Calculated properties

When Cl on O's site in amorphous In-Ga oxide (In:Ga = 3:1) (at an O site originally bonded to Ga at 1.89 Å, Ga at 1.98 Å, In at 2.15 Å, In at 2.45 Å, Fermi level at the conduction band minimum, against ½Cl2 and ½O2) is calculated with DD-PBE0 (remark: a learned potential made the glass; not checked against measurements; one site in one model; the ion has left its site, so it's more like an interstitial near a neutral vacancy; includes a lasting rearrangement of the glass), the E_form, charge state -1 is 4.98 eV. When the gas-phase reaction [Lu(OMe)3]2 → 2 Lu(OMe)3 is calculated with a collision-limit estimate on PBE0-D3(BJ) (remark: not checked against measurements), the log₁₀ of the upper-bound high-pressure-limit rate coefficient in s⁻¹ at 200 °C is -8.7, the log₁₀ of the upper-bound high-pressure-limit rate coefficient in s⁻¹ at 300 °C is -3.4 and the log₁₀ of the upper-bound high-pressure-limit rate coefficient in s⁻¹ at 400 °C is 0.4.